Calculated properties

formula	space group	functional	theoretical onset above band gap [eV]	onset of direct absorption at 10 per μm [eV]	direct absorption at 589 nm [per μm]	efficiency of an ideal solar cell 0.5 μm thick by direct absorption [%]
barium calcium germanide (BaCa₃Ge₂)	Pmc2₁, no. 26	r2SCAN shifted to the HSE06 gap	0.06	1.60	45	22.1
C₁₂H₆N₄	P1̄, no. 2	r2SCAN+rVV10 shifted to the HSE06 gap	0.01	3.56	0.00	1.1
SbOSe	C2	r2SCAN+rVV10 shifted to the HSE06 gap	0.55	2.33	5.8	14.8
strontium copper plutonium selenide (SrCuPuSe₃)	Cmcm, no. 63	r2SCAN+rVV10 shifted to the HSE06 gap	0.33	1.86	4.5	23.4
thallium indium protactinium chloride (TlIn₂PaCl₈)	P2/m, no. 10	r2SCAN+rVV10 shifted to the HSE06 gap	0.24	2.23	1.5	18.8
K2Ir(IO3)6	R-3	r2SCAN shifted to the HSE06 gap	0.60	3.80	0.59	5.3
Ca₄AsPO	I4mm, no. 107	r2SCAN shifted to the HSE06 gap	0.22	3.02	0.00	15.1
FrK2Ag3As2	R-3m	r2SCAN+rVV10 shifted to the HSE06 gap	0.04	2.23	6.4	29.8